DFT results

Q: What does HSE give for tetragonal Rb2KHoF6 [I4/m, #87]?
A: The calculated band gap is 7.21 eV.

Task: estimate the B3LYP result for monoclinic Hf3ZrO8 [Cc, #9].
Answer: calculated band gap 5.23 eV

Q: What does EAM (force field) give for Co10NiPtAl4 [Imm2] (-4.5% uniaxial strain along [100])?
A: The volume is 12.2 Å³/atom.

Q: What does MACE-MPA-0 (machine-learned potential) give for rhombohedral MgPb3SnTe5 [R3m, #160] (ordered R3m structure with 7% unlike-atom pairs)?
A: The volume is 33.2 Å³/atom.